Calculated properties

RS-DDH run on Ba2WO3F4 (Cc), As-for-O substitution (site 3 of 3), site fraction 1/12 finished: calculated largest energy gap near the Fermi level = 3.549 eV, calculated energy gap between occupied and unoccupied states = 3.549 eV, net μ_spin per cell = 1 μ_B, maximum local spin moment = 0.399 μ_B
mBEEF run on CaTi2N3 (Immm), (010) surface, 6.2 Å thick film finished: WF = 2.7 eV